{"formula": "lanthanum nickel aluminum phosphide La2Ni4AlP3", "sg": "P-4m2", "case": "mercury-for-aluminum substitution, substituted fraction x = 1/4", "xc": "MS-B86bl", "remark": "doubtful: it includes the strain energy of another functional's geometry", "substitutional energy [eV]": 1.63}
{"formula": "intermetallic Ta2WMo", "sg": "Fm-3m", "case": "manganese-for-molybdenum substitution, substituted fraction x = 1/8", "xc": "PBEsol", "substitutional energy [eV]": 0.15}
{"formula": "lanthanum nickel germanide LaNiGe3", "sg": "I4mm", "case": "silicon-for-germanium substitution (5-fold site), substituted fraction x = 1/15", "xc": "LDA", "remark": "doubtful: it includes the strain energy of another functional's geometry", "substitutional energy [eV]": -0.05}
{"formula": "Rb2GeAs2", "sg": "Ibam", "case": "Sb substituting for As, 1 in 12", "xc": "HSE06", "substitutional energy [eV]": 0.33}